Calculated properties

CrZr6I12 [R-3], temperature: 900, bands: hse06, carriers: holes, doping: 19 | perturbation theory (r2SCAN) | ion-clamped dielectric constant passed to AMSET 5.9